| crystal | space group | system | method | remark | result | expt. |
|---|---|---|---|---|---|---|
| ordered Si$_{0.125}$Ge$_{0.875}$ | P3m1 | - | DFT-PBEsol | - | wavenumber of the lowest-lying optical phonon at the Brillouin zone centre (negative if imaginary) 48.38 cm^-1 | - |
| SnIn$_6$ | C2/m | (001) biaxial strain, ε$_∥$ = +1.5%, ε$_⊥$ = 0 | DFT-PBE | doubtful: the k-mesh, or the interpolation on it, may be too coarse | near-Fermi-level density of states (DOS, window half-width ≈ 0.2 eV) 0.442 states/eV per atom | - |
| fcc Fe | - | - | DFT-PBE | not the ground state | net magnetic moment μ 1.05 μ_B/atom | Fe (fcc, Fm-3m): saturation moment per atom 2.5 μB (film, metastable fcc, epitaxial, high-spin, lattice constant 3.65 A) |
| TaZrN$_2$ | P$\bar{6}$m2 | external pressure of 2 GPa | PET-MAD-S 1.6 (machine-learned potential) | - | volume 11.1 Å³/atom | - |
| ordered In$_{0.5}$Ga$_{0.25}$Al$_{0.25}$Sb | Pmm2 | - | r²SCAN+D3(BJ) | - | transverse acoustic velocity v$_T$ in polycrystalline form 2.254 km s⁻¹; θ$_D$ from elastic constants 236.4 K | - |
| ZrNb5CN5 | P4mm | - | AM05 | - | near-Fermi-level density of states (DOS, window half-width ≈ 0.4 eV) 0.449 states/eV per atom | - |
| ordered Sn$_{0.5}$Si$_{0.5}$Se$_2$ | C2 | - | DFT-PBEsol | - | volume 30.6 Å³/atom | - |
| ordered Ta$_{0.25}$Nb$_{0.75}$N | Pmm2 | (001) biaxial strain, ε = -1% | DFT-PBEsol | - | near-Fermi-level density of states (DOS, window half-width ≈ 0.2 eV) 0.194 states/eV per atom; E(ε) − E(0) 4.744 meV per atom; ⟨σ$_∥$⟩ (tension positive) -7.332 GPa | - |
| HfSiC2 | P63mc | +1.6% biaxial strain in the (0001) plane, other dimensions held | DFT-PBEsol | - | average nearest-neighbor distance ⟨d$_{NN}$⟩ 1.962 Å; shortest bond length from Hf to its first coordination sphere 2.093 Å; d$_{max}$ from Hf to its first coordination shell 2.240 Å | - |
| B2 ZrNi | - | - | DFT-PBEsol | - | near-Fermi-level density of states (DOS, window half-width ≈ 0.2 eV) 1.122 states/eV per atom; average Fermi velocity 4.443 10⁵ m/s | - |
| AuAlGa | F-43m | - | DFT-PBEsol | - | ΔE$_f$ -0.35 eV per atom | - |
| NiTi$_2$HfSi$_4$ | Pm | - | PET-OMat-S (machine-learned potential) | - | ΔE$_f$ -0.55 eV per atom | - |
| ordered Ga$_{0.75}$Al$_{0.25}$N | Cm | - | optB88-vdW | - | harmonic mean of the directional hole effective masses 0.460 m0 | - |
| NaY2ScS4 | C2/m | - | DFT-PBE | doubtful: the average over energy may be far from the value at the Fermi level itself, and can even change the other way | near-Fermi-level density of states (DOS, window half-width ≈ 0.2 eV) 0.354 states/eV per atom | - |
| La$_2$S$_3$ | Pnma | (001) biaxial strain, ε = +0.5% | DFT-PBE | - | computed band gap 0.90 eV | unstrained La2S3 (phase not stated): band gap 2.8 eV |
| Cs2Pb2Cl3I3 | Pmm2 | - | DFT-r2SCAN | - | computed band gap 2.26 eV | - |